Simulation summary

clean Ru(0001), C atom (in C14H17Ru; bonded to 3 C and Ru; C-C 1.44 to 1.50 Å, C-Ru 2.18 Å) of the adsorbed product of the step Ru(EtCp)2 → C14H17Ru* + H* (Ru(EtCp)2 dissociates at a C-H bond of an ethyl's CH3), adsorbed at an areal density of 0.99/nm² | r²SCAN+rVV10 (remark: the product may have lower forms) | z coordinate relative to the highest non-hydrogen atom of the slab without adsorbate: 2.7 angstrom
amorphous Si3N4 with NH2 and NH surface densities of 4.3 and 4.3 nm⁻², respectively, N atom (in C6H18HfN3; bonded to 2 C and Hf; N-C 1.45 Å, N-Hf 2.02 Å) of the adsorbed product of the step N-H* + Hf(NMe2)4 → N-Hf(NMe2)3* + HNMe2, adsorbed at an areal density of 0.86/nm² | r²SCAN+rVV10 (remark: one small patch, and a learned potential made the glass; the surface is metastable, as it has a lower form; the product may have lower forms) | z coordinate relative to the highest non-hydrogen atom of the slab without adsorbate: 0.9 angstrom
a-SiO2 functionalized with OH at 4.1 groups/nm², I atom (bonded to Hf; I-Hf 2.82 Å; one of 2 alike) of intact adsorbed HfI4, adsorbed at an areal density of 0.69/nm² | r²SCAN+rVV10 (remark: one small patch, and a learned potential made the glass; the surface is metastable, as it has a lower form) | z coordinate relative to the highest non-hydrogen atom of the slab without adsorbate: -0.9 angstrom
Ir(111) surface with a 1/4 ML (2×2) oxygen overlayer in fcc hollow sites, O atom (in C5MoO5; bonded to C; O-C 1.15 Å; one of 2 alike) of reacted Mo(CO)6 (split into C5MoO5 (on Ir and O) and CO (on Ir)), adsorbed at an areal density of 0.98/nm² | r²SCAN+rVV10 (remark: other products may be lower) | z coordinate relative to the highest non-hydrogen atom of the slab without adsorbate: 2.0 angstrom
bare, unpassivated (-111) surface of the monoclinic polymorph of HfO2, N atom (bonded to 2 C and Hf, and to Hf of the surface; N-C 1.47 Å, N-Hf 2.28 Å, N-surface Hf 2.29 Å) of intact adsorbed HfCp(NMe2)3, adsorbed at an areal density of 0.76/nm² | r²SCAN+rVV10 | z coordinate relative to the highest non-hydrogen atom of the slab without adsorbate: 1.4 angstrom
bare RuAl(110), Ta atom (in Cl4Ta; bonded to 4 Cl, and to 2 Ru and 2 Al of the surface) of reacted TaCl5 (split into Cl4Ta (on Al and Ru) and Cl (on Al and Ru)), coverage 1.00 per nm² | r²SCAN+rVV10 (remark: other products may be lower) | z coordinate relative to the highest non-hydrogen atom of the slab without adsorbate: 2.3 angstrom
bare NiAl(110), O atom (bonded to C; O-C 1.16 Å; one of 2 alike) of intact adsorbed Ni(CO)4, coverage 1.08 per nm² | r²SCAN+rVV10 (remark: partly dissociated, with a bond stretched by over 18%; at best metastable, as a reacted form is lower) | z coordinate relative to the highest non-hydrogen atom of the slab without adsorbate: 2.7 angstrom
non-crystalline Al2O3 carrying 7.2 fluorine atoms per nm² of surface, Cl atom (bonded to Ti, and to Al of the surface; Cl-Ti 2.66 Å, Cl-surface Al 2.30 Å) of intact adsorbed TiCl4, adsorbed at an areal density of 0.90/nm² | r²SCAN+rVV10 (remark: one small patch, and a learned potential made the glass; the surface is metastable, as it has a lower form; partly dissociated, with a bond stretched by over 18%; a bond of the surface opens) | z coordinate relative to the highest non-hydrogen atom of the slab without adsorbate: -1.1 angstrom
clean Mo(110), F atom (bonded to Mo, and to Mo of the surface; F-Mo 1.96 Å, F-surface Mo 2.23 Å; one of 2 alike) of intact adsorbed MoF6, adsorbed at an areal density of 0.89/nm² | r²SCAN+rVV10 (remark: at best metastable, as a reacted form is lower) | z coordinate relative to the highest non-hydrogen atom of the slab without adsorbate: 2.3 angstrom
bare, unpassivated (-111) surface of the monoclinic polymorph of ZrO2, F atom (in F5W; bonded to W, and to Zr of the surface; F-W 2.06 Å, F-surface Zr 2.19 Å) of reacted WF6 (split into F5W (on O and Zr) and F (on Zr)), adsorbed at an areal density of 0.75/nm² | r²SCAN+rVV10 (remark: other products may be lower) | z coordinate relative to the highest non-hydrogen atom of the slab without adsorbate: 0.8 angstrom
TiSi2(001) (Strukturbericht C54, clean surface), Cl atom (bonded to Zr, and to Ti of the surface; Cl-Zr 2.51 Å, Cl-surface Ti 2.45 Å; one of 2 alike) of intact adsorbed ZrCl4, adsorbed at an areal density of 0.64/nm² | r²SCAN+rVV10 (remark: the thin slab distorts; the surface is metastable, as it has a lower form; partly dissociated, with a bond stretched by over 18%) | z coordinate relative to the highest non-hydrogen atom of the slab without adsorbate: 2.5 angstrom
(2×1)-reconstructed Si(100) surface with one Si–OH and one Si–H per dimer, all Si–OH on the same side of the row, Xe atom (no bond to the surface) of reacted XeF2 (split into Xe (with no bond to the surface) and 2 × F (on Si)), adsorbed at an areal density of 0.85/nm² | r²SCAN+rVV10 (remark: other products may be lower) | z coordinate relative to the highest non-hydrogen atom of the slab without adsorbate: 2.1 angstrom
clean NiSi(010) slab (Miller indices referred to the Pnma cell with b shortest), Si atom (bonded to 2 H and N, and to 2 Ni and Si of the surface) of intact adsorbed SiH3(NiPr2), adsorbed at an areal density of 0.89/nm² | r²SCAN+rVV10 (remark: the thin slab distorts; the surface is metastable, as it has a lower form) | z coordinate relative to the highest non-hydrogen atom of the slab without adsorbate: 2.0 angstrom
bare AlN(10-10), O atom (in C5H7O2; bonded to C, and to Al of the surface; O-C 1.41 Å, O-surface Al 1.76 Å) of reacted acetylacetone (enol) (split into C5H7O2 (on Al and N) and H (on N)), coverage 1.08 per nm² | r²SCAN+rVV10 (remark: other products may be lower) | z coordinate relative to the highest non-hydrogen atom of the slab without adsorbate: 1.5 angstrom
clean TiN(100) surface, N atom (bonded to 2 C and Zr, and to Ti of the surface; N-C 1.46 to 1.47 Å, N-Zr 2.33 Å, N-surface Ti 2.26 Å; one of 2 alike) of intact adsorbed ZrCp(NMe2)3, adsorbed at an areal density of 0.86/nm² | r²SCAN+rVV10 | z coordinate relative to the highest non-hydrogen atom of the slab without adsorbate: 2.3 angstrom
anatase TiO2(001) hydroxylated to 4.7 terminal OH groups/nm², F atom (in F5Mo; bonded to Mo, and to Ti of the surface; F-Mo 1.99 Å, F-surface Ti 2.12 Å) of reacted MoF6 (split into F5MoO (with O from the slab, on Ti) and F (on Ti)), adsorbed at an areal density of 0.78/nm² | r²SCAN+rVV10 (remark: the real surface's full reconstruction is left out; other products may be lower) | z coordinate relative to the highest non-hydrogen atom of the slab without adsorbate: 0.3 angstrom
CoSi2(111) (bare, Si-Co-Si termination), C atom (bonded to N and 3 C; C-N 1.49 Å, C-C 1.53 Å) of intact adsorbed SiH2(NHtBu)2, adsorbed at an areal density of 0.91/nm² | r²SCAN+rVV10 (remark: at best metastable, as a reacted form is lower) | z coordinate relative to the highest non-hydrogen atom of the slab without adsorbate: 4.0 angstrom